First-principles data

* Cd3GaSb3 (Cm): r²SCAN+rVV10 calculated density 6.20 g/cm3, ΔE vs. competing phases 140 meV/atom, cohesive energy 2.17 eV/atom, density of states at the Fermi level 0.24 per eV per atom